Simulation summary

r2SCAN on r2SCAN+rVV10 geometries run on free-standing (-111) slab of monoclinic (P21/c) ZrO2 with 6 cation layers, unpassivated slab, 1 Y in place of Zr and 1 interstitial H per 44 Å² in-plane cell, dopants in the topmost cation layer (remark: not checked against measurements) finished: solution energy (taking up bixbyite Y2O3 and H2O and giving off monoclinic ZrO2) = -1.506 eV per Y, change on doping in the vacuum-level step (face near the dopants minus far face) = -0.84 eV